When a nanosheet of Bi₂SSe₂ (180°-twisted bilayer, Se-on-Bi stacking) is calculated with PBE+D3(BJ), the interlayer binding energy Eb of the two sheets is 0.365 J/m².
When InAlNAs (Pmm2) is calculated with BLYP, the near-Fermi-level density of states (DOS, window half-width ≈ 0.4 eV) is 0.286 states/eV per atom.
When RbAu3PI (P3m1) is calculated with PBEsol, the average volume per atom is 31.1 Å³/atom.
We ran PBEsol on LaAgO2 (R-3m) and found that its average volume per atom is 18.9 Å³/atom.
We ran PBE on K₂La₂BiSb (Pmm2) (SL with (m, n) = (2, 2)) and found that its average volume per atom is 37.9 Å³/atom.
When Ta₂WCo (Fm3̄m) is calculated with PET-OMat-S (machine-learned potential), the heat of formation is -0.06 eV/atom.
When HfZrNbNiSi₄ (Pm) (SL with (m, n) = (1, 1)) is calculated with PBE, the average volume per atom is 15.8 Å³/atom.
When ZrMoN₂ (P6̄m2) is calculated with WC, the near-Fermi-level density of states (DOS, window half-width ≈ 0.4 eV) is 0.437 states/eV per atom.
We ran AM05 on ordered LiTa₀.₅Nb₀.₅NCl (P6̄m2) (SL with (m, n) = (1, 1)) and found that its average volume per atom is 13.5 Å³/atom.
We ran PET-OMat-S+D3(BJ) (machine-learned potential) on a nanosheet of TiSe₂ (180°-twisted bilayer, Se-on-Ti stacking) and found that its interlayer binding energy Eb of the two sheets is 0.443 J/m².
We ran LDA on a nanosheet of YCl and found that its near-Fermi-level density of states (DOS, window half-width ≈ 0.2 eV) is 1.552 states/eV per atom.
When Fe₂CuPtNi₄ (P2/m) (SL with (m, n) = (1, 1)) is calculated with EAM (force field), the average volume per atom is 11.4 Å³/atom.
When CsLuScCAs (P4mm) (2 + 2 superlattice) is calculated with PBEsol, the heat of formation is -0.39 eV/atom.
We ran LDA on a sheet of SnZnSe2 (two layers, parallel, Se over a hollow) (remark: doubtful) and found that its ionisation energy is 6.53 eV.
We ran LDA on rock-salt CaSe (Fm-3m) and found that its orientationally averaged effective hole mass (harmonic average) is 0.371 m₀.
We ran PBEsol on PdCuSn2 (Pmma) and found that its heat of formation is -0.30 eV/atom.